We ran evGW0 on AgAsSe$_{2}$ (R$\bar{3}$m) (r2SCAN-optimized structure) and found that its theoretical E$_{gap}$ is 0.40 eV. As measured, AgAsSe2 (rocksalt (B1), Fm-3m) has a band gap of 0.9 eV.
When K$_{8}$Br$_{4}$Cl$_{3}$ (C2/m) is calculated with HSE06, the theoretical E$_{gap}$ is 0.77 eV.
When Cu$_{2}$ScGaO$_{4}$ (P$\bar{3}$m1) is calculated with GW (G0W0 from r2SCAN), the theoretical E$_{gap}$ is 2.55 eV.
When Cu2HgSnTe2Se2 (C2) is calculated with GW (G0W0 from HSE06), the theoretical E$_{gap}$ is 0.45 eV.